First-principles data

formula & space group & theory & density of states within about 0.2 eV of the Fermi energy [states/eV per atom] & near-E$_F$ spin polarization [%] & largest single-site spin moment (m$_{max}$) [Bohr magnetons] \\
\hline
PbCaRu$_2$O$_6$ & I$\bar{4}$2m, #121 & PBE & 0.552 & -40.45 & 0.946 \\